crystal, symmetry, method, inverse range of the screening [Å⁻¹]
Ca2CdSb2, No. 62, a fit to the RPA's screening (on r²SCAN's bands), 1.19
Pb2TeO5, No. 15, a fit to the RPA's screening (on r²SCAN's bands), 1.33
K2BaO2, No. 164, a fit to the RPA's screening (on r²SCAN's bands), 1.31
wurtzite-derived Zn2PN3, -, a fit to the RPA's screening (on r²SCAN's bands), 1.47
Ag3SbS4, Pmn21, a fit to the RPA's screening (on r²SCAN's bands), 1.23
MgGa2SiN4, No. 31, a fit to the RPA's screening (on r²SCAN's bands), 1.40
Ho2SnI2, R-3m, a fit to the RPA's screening (on r²SCAN's bands), 1.14
ordered Mg0.125Cd0.875Te, No. 216, a fit to the RPA's screening (on r²SCAN's bands), 1.12
Ruddlesden-Popper Sr2TiO4, -, a fit to the RPA's screening (on r²SCAN's bands), 1.42